{"compound": "RuCo8", "space_group": "I4/mmm", "method": "PBEsol+DMFT", "largest lasting moment of a d shell in the paramagnet [μB]": 0.545, "largest instantaneous moment of a d shell [μB]": 1.573, "mass enhancement of the quasiparticles": 1.897}
{"compound": "BaAg2CuF8", "space_group": "I-4", "system": "at 5 GPa", "method": "PBEsol+DMFT", "largest lasting moment of a d shell in the paramagnet [μB]": 0.979, "largest instantaneous moment of a d shell [μB]": 0.992}
{"compound": "Mn4FePtNi4", "space_group": "P4mm", "method": "PBEsol+DMFT", "largest lasting moment of a d shell in the paramagnet [μB]": 3.558, "largest instantaneous moment of a d shell [μB]": 3.709}
{"compound": "Co3PtCu4", "space_group": "P2/m", "system": "+1.6% equibiaxial strain in (001)", "method": "PBEsol+DMFT", "largest lasting moment of a d shell in the paramagnet [μB]": 1.291, "largest instantaneous moment of a d shell [μB]": 1.762, "mass enhancement of the quasiparticles": 3.948}
{"compound": "H4FeNBr3", "space_group": "P63", "method": "PBEsol+DMFT", "largest lasting moment of a d shell in the paramagnet [μB]": 3.869, "largest instantaneous moment of a d shell [μB]": 3.887}
{"compound": "RuIrO4", "space_group": "Cmmm", "system": "+3% [010] uniaxial strain", "method": "PBEsol+DMFT", "largest lasting moment of a d shell in the paramagnet [μB]": 0.418, "largest instantaneous moment of a d shell [μB]": 1.530, "mass enhancement of the quasiparticles": 1.301}
{"compound": "Ru2V2CN3", "space_group": "Cmmm", "method": "PBEsol+DMFT", "largest lasting moment of a d shell in the paramagnet [μB]": 0.174, "largest instantaneous moment of a d shell [μB]": 1.653, "mass enhancement of the quasiparticles": 1.238}
{"compound": "Mn2CuPdNi2", "space_group": "P4/mmm", "system": "at 4 GPa", "method": "PBEsol+DMFT", "largest lasting moment of a d shell in the paramagnet [μB]": 3.758, "largest instantaneous moment of a d shell [μB]": 3.872}
{"compound": "Ti2Ag", "space_group": "I4/mmm", "system": "+1.5% [100] uniaxial strain", "method": "PBEsol+DMFT", "largest lasting moment of a d shell in the paramagnet [μB]": 0.103, "largest instantaneous moment of a d shell [μB]": 1.681, "mass enhancement of the quasiparticles": 1.172}
{"compound": "ZrPd2In", "space_group": "P4/mmm", "method": "PBEsol+DMFT", "largest lasting moment of a d shell in the paramagnet [μB]": 0.021, "largest instantaneous moment of a d shell [μB]": 0.768, "mass enhancement of the quasiparticles": 1.012}
{"compound": "MnCo4Pd4", "space_group": "I4/mmm", "system": "constrained to the MnCo4Ni4 lattice", "method": "PBEsol+DMFT", "largest lasting moment of a d shell in the paramagnet [μB]": 3.219, "largest instantaneous moment of a d shell [μB]": 3.460}
{"compound": "MgPt4PdSb", "space_group": "P4/mmm", "system": "-1.5% biaxial strain in the (001) plane", "method": "PBEsol+DMFT", "largest lasting moment of a d shell in the paramagnet [μB]": 0.017, "largest instantaneous moment of a d shell [μB]": 0.653, "mass enhancement of the quasiparticles": 1.005}
{"compound": "Lu2FeO4", "space_group": "I4/mmm", "system": "constrained to the La2FeO4 lattice", "method": "PBEsol+DMFT", "largest lasting moment of a d shell in the paramagnet [μB]": 3.660, "largest instantaneous moment of a d shell [μB]": 3.713}
{"compound": "Rh8Co", "space_group": "I4/mmm", "system": "at 6 GPa", "method": "PBEsol+DMFT", "largest lasting moment of a d shell in the paramagnet [μB]": 0.663, "largest instantaneous moment of a d shell [μB]": 1.667, "mass enhancement of the quasiparticles": 1.354}
{"compound": "CaFePtSi2", "space_group": "I-4m2", "method": "PBEsol+DMFT", "largest lasting moment of a d shell in the paramagnet [μB]": 0.289, "largest instantaneous moment of a d shell [μB]": 1.720, "mass enhancement of the quasiparticles": 1.287}
{"compound": "MgV3Fe8", "space_group": "R3m", "method": "PBEsol+DMFT", "largest lasting moment of a d shell in the paramagnet [μB]": 1.039, "largest instantaneous moment of a d shell [μB]": 2.126, "mass enhancement of the quasiparticles": 2.381}
{"compound": "CrAg3", "space_group": "Pm-3m", "method": "PBEsol+DMFT", "largest lasting moment of a d shell in the paramagnet [μB]": 4.641, "largest instantaneous moment of a d shell [μB]": 4.683}
{"compound": "Hf4Zr2FeAs2", "space_group": "Amm2", "system": "-2% [010] uniaxial strain", "method": "PBEsol+DMFT", "largest lasting moment of a d shell in the paramagnet [μB]": 0.314, "largest instantaneous moment of a d shell [μB]": 1.769, "mass enhancement of the quasiparticles": 1.095}
{"compound": "C16H28CuN2O2", "space_group": "C2/c", "system": "-0.75% equibiaxial strain in (100)", "method": "PBEsol+DMFT", "largest lasting moment of a d shell in the paramagnet [μB]": 0.815, "largest instantaneous moment of a d shell [μB]": 0.924}
{"compound": "Ti2Cr2N3", "space_group": "I4/mmm", "system": "+2.25% shear strain between [110] and [001]", "method": "PBEsol+DMFT", "largest lasting moment of a d shell in the paramagnet [μB]": 1.182, "largest instantaneous moment of a d shell [μB]": 2.273, "mass enhancement of the quasiparticles": 2.291}
{"compound": "L10 FeNi", "system": "+2.4% [001] uniaxial strain", "method": "PBEsol+DMFT", "largest lasting moment of a d shell in the paramagnet [μB]": 2.073, "largest instantaneous moment of a d shell [μB]": 2.501}
{"compound": "tetragonal dimolybdenum nitride", "system": "uniaxially strained by +2.4% along [110], zero transverse strain", "method": "PBEsol+DMFT", "largest lasting moment of a d shell in the paramagnet [μB]": 0.110, "largest instantaneous moment of a d shell [μB]": 1.742, "mass enhancement of the quasiparticles": 1.153}
{"compound": "FeCo8", "space_group": "I4/mmm", "system": "-2% [110] uniaxial strain", "method": "PBEsol+DMFT", "largest lasting moment of a d shell in the paramagnet [μB]": 1.684, "largest instantaneous moment of a d shell [μB]": 2.339, "mass enhancement of the quasiparticles": 2.286}
{"compound": "Sr5Mn5O13", "space_group": "P4/m", "method": "PBEsol+DMFT", "remark": "not the ground state", "largest lasting moment of a d shell in the paramagnet [μB]": 3.837, "largest instantaneous moment of a d shell [μB]": 3.938}
{"compound": "CoIn", "space_group": "Pm-3m", "method": "PBEsol+DMFT", "largest lasting moment of a d shell in the paramagnet [μB]": 0.390, "largest instantaneous moment of a d shell [μB]": 1.420, "mass enhancement of the quasiparticles": 1.880}
{"compound": "YMnCuAs2", "space_group": "I-4m2", "method": "PBEsol+DMFT", "remark": "not the ground state", "largest lasting moment of a d shell in the paramagnet [μB]": 2.919, "largest instantaneous moment of a d shell [μB]": 3.200}
{"compound": "Nb4GaC2", "space_group": "R-3m", "system": "-1% [11-20] uniaxial strain", "method": "PBEsol+DMFT", "largest lasting moment of a d shell in the paramagnet [μB]": 0.100, "largest instantaneous moment of a d shell [μB]": 1.697, "mass enhancement of the quasiparticles": 1.086}
{"compound": "Mn3Pt2Fe3", "space_group": "R-3m", "system": "at 4.5 GPa", "method": "PBEsol+DMFT", "remark": "not the ground state", "largest lasting moment of a d shell in the paramagnet [μB]": 3.232, "largest instantaneous moment of a d shell [μB]": 3.463}
{"compound": "FeCo6Ni2", "space_group": "Immm", "method": "PBEsol+DMFT", "largest lasting moment of a d shell in the paramagnet [μB]": 1.932, "largest instantaneous moment of a d shell [μB]": 2.453}
{"compound": "NbF4", "space_group": "I4/mmm", "system": "+3% biaxial strain in the (001) plane, other dimensions held", "method": "PBEsol+DMFT", "largest lasting moment of a d shell in the paramagnet [μB]": 0.959, "largest instantaneous moment of a d shell [μB]": 1.357}
{"compound": "Fe2Rh8Zn2SnPb3", "space_group": "I4/mmm", "system": "+1.6% [001] uniaxial strain", "method": "PBEsol+DMFT", "largest lasting moment of a d shell in the paramagnet [μB]": 2.858, "largest instantaneous moment of a d shell [μB]": 2.979}
{"compound": "RbCuF6", "space_group": "R-3m", "system": "constrained to the RbAgF6 lattice", "method": "PBEsol+DMFT", "largest lasting moment of a d shell in the paramagnet [μB]": 0.060, "largest instantaneous moment of a d shell [μB]": 1.104}